* CoNiSSe in P3m1, 1 + 1 superlattice: r2SCAN meta-GGA N(E) within ~0.4 eV of EF 0.699 states/eV per atom
* Al2SbAs in P-4m2, 2 + 2 superlattice: DFT-LDA compression modulus 64 GPa
* Fe1 P1 Ru1 Si1 in Pm, no. 6, 1:1 superlattice: r2SCAN meta-GGA magnetization M 0.22 Bohr magnetons per atom
* Ga1 S1 Sb1 Se2, sheet, bilayer, parallel stacking, Se over S: HSEsol (remark: doubtful) conduction band minimum below the vacuum level 4.73 eV